Simulation summary

AgTi<sub>2</sub>HfN (P4/mmm) / r2SCAN meta-GGA / Ti-site μ$_{spin}$ magnitude (incl. SOC) 0.33 μB
C$_{17}$H$_{10}$Br$_2$O$_4$S (P$\bar{1}$, No. 2) / HSE06 hybrid DFT / theoretical E$_{gap}$ 3.74 eV
CsWF$_7$ (cesium tungsten fluoride) (Pa$\bar{3}$, No. 205) / r²SCAN shifted to the HSE06 gap / photon energy at which the direct absorption coefficient reaches 10 μm⁻¹ 7.10 eV / direct absorption coefficient at 589 nm 0.00 per μm / maximum theoretical PV efficiency for a 0.5-micrometer-thick absorber (direct absorption only) 0.0 %
ordered BaPd$_2$Sn$_{1.5}$Ge$_{0.5}$ (P$\bar{4}$m2, No. 115) / r2SCAN meta-GGA / 450 nm reflectance 35 % / 550 nm reflectance 63 % / 633 nm reflectance 67 % / 650 nm reflectance 67 %